Calculated properties

When Na3CoH6 in Pnma is calculated with r²SCAN, the cell volume per atom is 10.5 Å³ per atom.
When F1 Mn1 O1 in C2/m is calculated with r2SCAN+U, the C46 is 0.7 GPa.